Calculated properties

Compound	Method	Remark	Result
P3121 Te(10-10) on F-43m AlAs(100)	r²SCAN+rVV10 with HSE06 band edges	-	valence-band offset (Te minus AlAs) 0.95 eV; conduction-band offset (Te minus AlAs) -0.62 eV
cubic lead selenide (110)/cubic gallium nitride (110) interface	r²SCAN+rVV10 with HSE06 band edges	-	valence-band offset (PbSe minus GaN) 1.55 eV
zircon-type zirconium silicate (100)/cubic beryllium sulfide (111)B interface	r²SCAN+rVV10 with HSE06 band edges	-	valence-band offset (ZrSiO4 minus BeS) -3.72 eV; conduction-band offset (ZrSiO4 minus BeS) -1.31 eV
tetragonal barium titanate (110)/monoclinic hafnium trisulfide (001) interface	r²SCAN+rVV10 with HSE06 band edges	-	valence-band offset (BaTiO3 minus HfS3) -0.15 eV; conduction-band offset (BaTiO3 minus HfS3) 1.20 eV
cubic cadmium selenide (110)/cubic gallium antimonide (110) interface	r²SCAN+rVV10 with dielectric-dependent hybrid r²SCAN band edges	-	valence-band offset (CdSe minus GaSb) -1.63 eV
λ-LaBO3(101)/hexagonal sodium arsenide (10-11) interface	r²SCAN+rVV10 with HSE06 band edges	-	valence-band offset (LaBO3 minus Na3As) -3.46 eV; conduction-band offset (LaBO3 minus Na3As) 2.56 eV
P-4m2 Ga2AsP(100) [zincblende (110)] on P-4m2 AlGaAs2(112) [zincblende (110)], fit 2	HSE06 hybrid DFT	not checked against measurements	valence-band offset (Ga2AsP minus AlGaAs2) 0.04 eV; conduction-band offset (Ga2AsP minus AlGaAs2) 0.04 eV
tetragonal CdZnTe2(100) [zincblende (110)]/chalcopyrite silver indium telluride (110) interface	r²SCAN+rVV10	not checked against measurements	valence-band offset (CdZnTe2 minus AgInTe2) -0.22 eV; conduction-band offset (CdZnTe2 minus AgInTe2) 0.51 eV